First-principles data

Crystal & Space group & Case & Theory & Remark & Result \\
\hline
Mo & Im-3m & F-H pair (F off-centre on a vacant Mo site and interstitial H), 108-site supercell & PBEsol on rescaled r2SCAN geometries & not checked against measurements; may include binding to the vacancy beside F; the interaction reaches far, so further shells and periodic images may matter & maximum binding energy among the configurations examined (attraction positive) 0.994 eV \\
MoO2Cl2 adsorption complex on hydroxylated m-ZrO2(-111) (2.3 terminal OH/nm², 2.3 bridging OH/nm², 2.3 H2O/nm²) & - & adsorbed without dissociation, 0.75/nm² & r2SCAN+rVV10 in VASP & not checked against measurements; a bond of the surface opens & adsorption energy (negative if bound) -2.31 eV \\